First-principles data

| Crystal | Symmetry | Case | Theory | BEEF-vdW energy relative to the lower-energy structure reported in its trial [meV atom⁻¹] |
|---|---|---|---|---|
| tetragonal LiLuTe$_{2}$ | P$\bar{4}$2$_{1}$m | compare: structure | BEEF-vdW against the same structure | 42 |